Computed values

Within EAM (force field), A15 Ta3Pt is found to have a polycrystalline longitudinal elastic wave velocity vl of 3.808 km s⁻¹, a polycrystalline transverse sound velocity of 1.739 km s⁻¹ and an elastic Debye temperature θD of 222.2 K.